Computed values

trigonal Sn2PbS6 (space group P-31m, No. 162), (0001) face
functional: r²SCAN+rVV10
valence band maximum below the vacuum level: 7.0 eV

orthorhombic GeF2 (space group P2_12_12_1, No. 19), (101) face
functional: r²SCAN+rVV10
valence band maximum below the vacuum level: 6.9 eV